DFT results

Within HSE06 ΔSCF, the mean line of the regular Si atoms inside the amorphous SiO2 in a stack of (111)Si/SiO2 structure (remark: one small model of the interface; includes this model's interface dipole) is found to have a Si 2p core-electron binding energy (CEBE) from the Si VBM, with one-line calibration to experiment of 103.00 eV.